With r²SCAN, we obtain for a two-dimensional (2D) nanosheet of C3NH5Br an ionization energy of 7.0 eV. With r²SCAN, we obtain for ReLi2I6 (P-31m) (remark: not the ground state) a largest on-site spin moment of 2.502 μB. Calculations on a (100)-cut slab of Sn2InPdBa (thickness: approx. 10 Å, indexing: ordered cell) with GGA-PBEsol yield a N(E) within ~0.2 eV of E_F of 0.610 states/eV per atom. With PET-OMat-S (machine-learned potential), we obtain for Nb2HfSi2 (P4/mbm) a heat of formation of -0.7 eV/atom. With r²SCAN, we obtain for In3Al3P4Sb2 (P1) a theoretical width of the largest electronic gap close to E_F of 0.422 eV and a theoretical gap between the highest occupied and lowest unoccupied levels of 0.422 eV. With HSE, we obtain for Ti2ScN2 (0 1 0) (Immm) (6.2 Å thick film) an E_vac − E_F of 3.0 eV. With HSE, we obtain for a v_{Ti}^× center (site 3 of 3) in V2Ti3CN4 (I4mm) (supercell of 50 atoms) a N(E) within ~0.4 eV of E_F of 0.359 states/eV per atom. Calculations on Ni4Co (C2/m) with GGA-PBEsol yield a N(E) within ~0.2 eV of E_F of 1.298 states/eV per atom, a degree of spin polarisation around E_F of -75.54 % and a largest on-site spin moment of 1.693 μB. Calculations on Ag2ZnGeS4 (Pmn21) with PET-OMAD-S (machine-learned potential) yield a heat of formation of -0.4 eV/atom. When Ag2ZnGeS4 (phase not stated) is measured, the formation enthalpy is -449.2 kJ/mol, or -0.582 eV/atom (298.15 K, from equilibrium with GeS, GeS2 and ZnS, extrapolated from about 500 K, EMF of galvanic cells). Calculations on Ca substituting for Ba in Ba6HfO8 (Fm-3m) (1 in 12) with PET-OMat-S (machine-learned potential) yield a substitutional energy of -0.4 eV. Calculations on a neutral O interstitial in In2GaN3 (Cc) (36-atom cell, from the pure elements) with HSE (remark: doubtful: it includes the strain energy of another functional's geometry) yield a ΔE_f of 1.0 eV. With r2SCAN+SOC, we obtain for a V_{Sn}^× center (7-fold site) in Sn2Ni3Zr2 (R3m) (28-atom supercell, elemental reference states) (remark: doubtful: it includes the strain energy of another functional's geometry) a ΔE_f of 2.0 eV.